Calculated properties

According to transition-state theory on optB88-vdW//r2SCAN+rVV10, the reaction O-[C8H11O2Si]* + HfCp(NMe2)3 → O-Hf(C5H5)(NMe2)2* + [C8H11O2Si]NMe2 (HfCp(NMe2)3 = (cyclopentadienyl)tris(dimethylamido)hafnium) at a full inhibitor layer of trimethoxy(phenyl)silane (bound by SiPh(OMe)3 + H* → SiC8H11O2* + CH4O; 2.1 per nm²), less one molecule per cell, on amorphous SiO2 with 4.1 OH/nm² (10 Pa gas pressure, 1.45 nm² cell) (remark: not checked against measurements; an unconfirmed saddle; one patch of a glass that a learned potential made; the reference layer relaxed to a lower form; the slab has a lower form; with estimated vibrations) has a log10 of the rate constant of the reaction from the adsorbed state in s⁻¹ (250 °C) of -6.1. According to transition-state theory on HSE06-D3(BJ)//r2SCAN+rVV10, the reaction MoOF4 → MoOF3* + F* at a full inhibitor layer of acetylacetone (enol) (bound by Hacac + OH* → C5H7O2* + H2O; 3.6 per nm²), less one molecule per cell, on amorphous Al2O3 with 7.2 OH/nm² (10 Pa gas pressure, 1.11 nm² cell) (remark: not checked against measurements; from a constrained structure, not a true saddle; one patch of a glass that a learned potential made; the slab has a lower form; the true top may be higher; with estimated vibrations) has a log10 of the rate constant of the reaction from the adsorbed state in s⁻¹ (400 °C) of 10.8. According to transition-state theory on HSE06-D3(BJ)//r2SCAN+rVV10, the reaction [C2H3O2]* + HfCl4 → Cl* + [C2H3O2]HfCl3 at a full inhibitor layer of acetic acid (bound by AcOH + NH2* → C2H3O2* + NH3; 4.3 per nm²) on a-Si3N4 with 4.3 NH2/nm² and 4.3 NH/nm² (10 Pa gas pressure, 1.16 nm² cell) (remark: not checked against measurements; its edge-sharing tetrahedra may be unusually reactive; one patch of a glass that a learned potential made; the slab has a lower form; with estimated vibrations) has a log10 of the rate constant of the reaction from the adsorbed state in s⁻¹ (250 °C) of -15.3. At the transition-state theory on rev-vdW-DF2//r2SCAN+rVV10 level, the reaction Hf(MeCp)2Me(OMe) → Hf(MeCp)2(OMe)* + Me* (Hf(MeCp)2Me(OMe) = methoxo(methyl)bis(methylcyclopentadienyl)hafnium) at a full inhibitor layer of 3-hexyne (bound by hexyne → C6H9* + ½ H2; 3.2 per nm²), less one molecule per cell, on clean Ru(0001) (10 Pa gas pressure, 1.57 nm² cell) (remark: not checked against measurements; an unconfirmed saddle; with estimated vibrations) shows a log10 of the rate constant of the reaction from the adsorbed state in s⁻¹ (250 °C) of -5.1.